When the (110) facet of Cs2ZnSiS4 [C2] is calculated with r2SCAN meta-GGA, the surface energy is 0.14 J/m².
When Ba2Mg3O5 [Pmmn] is calculated with r2SCAN meta-GGA, the density is 4.98 g/cm³ and the cohesive energy is 5.18 eV/atom.
We ran r²SCAN+rVV10 on MgSn3As2Br2 [P-3m1] and found that its density is 5.49 g/cm³, its energy above competing phases is 30 meV/atom, its cohesive energy is 3.32 eV/atom and its states at Fermi level is 0.20 per eV per atom.
When La2NiHfO6 [P21/c] is calculated with r²SCAN+U+rVV10, the density is 7.84 g/cm³.
We ran r2SCAN meta-GGA on Fe2Ru3Ga [P4/mmm] and found that its volume is 13.2 Å³ per atom.
We ran r2SCAN meta-GGA on Ti3CrC [P4/mmm] (remark: the magnetic order is undecided) and found that its largest atomic moment is 2.00 μB, its magnetisation is 0.14 T, its size of the spin polarisation at Fermi level is 43 % and its lead of parallel spins over the best other order is 1 meV per magnetic atom.
When Ca2NiAg [C2/m] is calculated with r2SCAN meta-GGA (remark: the magnetic order is undecided), the net moment is 0.03 μB per atom.
When BaLaSbO5 [P212121] is calculated with r2SCAN meta-GGA, the volume is 15.2 Å³ per atom.
When FeGeF7 [P42/mmc] is calculated with r²SCAN+U+rVV10, the energy of formation is -2.40 eV per atom.
When Ga5Ge2 [C2/m] is calculated with r2SCAN meta-GGA, the energy of formation is 0.02 eV per atom.
When AgSbTeSe [R3m] is calculated with HSE06 hybrid DFT, the theoretical band gap is 0.15 eV.
We ran r2SCAN meta-GGA on SrSn2Sb2As2 [R-3m] and found that its volume is 29.0 Å³ per atom.